DFT results

| formula | symmetry | functional | average volume per atom [Å³ per atom] |
|---|---|---|---|
| GeSiO₄ | Cmmm, orthorhombic | r²SCAN | 8.5 |